| Crystal | Symmetry | Functional | Mean atomic volume [Å³/atom] |
|---|---|---|---|
| Rb3Mg2FeF9 | P63/mmc | PBE+U | 15 |